When In3GaAs2Sb2 (Pmm2) (+0.5% uniaxial strain along [010]) is calculated with SCAN, the computed E_gap is 0.00 eV. We ran HSE06+D3 on CH3Cl3Sn (#62) (at 2 GPa) and found that its maximum first-shell bond length around hydrogen is 1.085 angstrom and its volumetric strain is -18.49 %.